{"formula": "SnSi5", "sg": "P3m1", "xc": "PET-MAD-S 1.6 (machine-learned potential)", "Hill shear modulus [GPa]": 44.39, "polycrystalline Young's modulus (Hill) [GPa]": 111.4, "C11 [GPa]": 138.5, "C12 [GPa]": 46.07, "C13 [GPa]": 38.24, "C33 [GPa]": 160.4}